Calculated properties

We ran r2SCAN meta-GGA on LiSn2As3 [Cmc21] and found that its density is 4.80 g/cm³ and its cohesive energy per atom is 3.04 eV atom⁻¹.
When Pb₂GaTaO₆ [#146] is calculated with r2SCAN meta-GGA, the density is 10.01 g/cm³, the decomposition energy ΔE_d (compound minus competing phases) is 48 meV per atom and the cohesive energy per atom is 5.47 eV atom⁻¹.